Calculated properties

polar orthorhombic (Pca21) Hf0.5Zr0.5O2 with Y on 3.12% of the cation sites, Ga on 3.12% of the cation sites and compensating vacancies on 1.56% of the O sites, stress-free, one quasi-random Hf15Zr15YGaO63 cell, uniform polarization reversal with the polar and spacer layers swapping roles / r2SCAN+rVV10 (remark: this method missed its lab check; another path to the same state is lower; real films switch at far lower fields) / theoretical intrinsic coercivity from the steepest slope of the polarization-reversal path, forward: 14.8 MV/cm / homogeneous-switching coercive field from the path's steepest slope, backward: 12.1 MV/cm
CH3C(CH2)CH3 adsorbed on the Mo/N-terminated (001) surface of β-Mo2N / RPBE//rev-vdW-DF2 (remark: the same calculation in rev-vdW-DF2 missed its lab check) / adsorption energy (negative values indicate binding): -0.12 eV / E_f (vs. CH4(g), H2(g)): 3.56 eV
gas-phase ion-pair formation e⁻ + TMDSO → (CH3)2SiHOSiH(CH2)CH3⁺ (rearranged) + H⁻ + e⁻, parent molecule: 1,1,3,3-tetramethyldisiloxane / CCSD(T)//ωB97X-D3(BJ) (remark: not checked against measurements) / thermochemical reaction threshold ΔE(0 K): 9.18 eV
gaseous WCl5, the monomer of W2Cl10, from the crystal with space group P-1, 1 formula unit per primitive cell, hypothetical packing copied from the Mo analogue / rev-vdW-DF2 / permanent dipole moment: 0.57 D / lowest ω_harm: 39 cm^-1